Formula	Space group	Case	Theory	Remark	Result
Pd5Au2Cu intermetallic	I4/mmm	neutral Cu vacancy, 32 atoms per supercell	SOGGA	-	density of states N(E) averaged over approximately EF ± 0.4 eV 1.194 states/eV per atom
BaZnP2O7	P-1	Ba-site Sr, 1 of 4 replaced	HSE06	doubtful: the cell isn't fully relaxed	calculated largest energy gap near the Fermi level 6.426 eV; calculated gap between the highest occupied and lowest unoccupied levels 6.426 eV